Computed values

Crystal & Space group & Case & Method & Remark & Isotropic hyperfine coupling A_iso of the ⁷³Ge nucleus [MHz] & b(⁷³Ge) (hyperfine tensor with A∥ = a + 2b) [MHz] \\
\hline
zinc blende SiGe & #216 & silicon–germanium divacancy, an ordered alloy, charge -1, spin 1/2, about C1 symmetry, nucleus: Ge with 3 Si at 2.39 to 2.41 Å, with the most spin & HSE06 & the ground state is unsure; sensitive to the k-mesh; rough, as it's sensitive to the k-mesh; the isotropic part lacks core polarization & -136 & -17.4 \\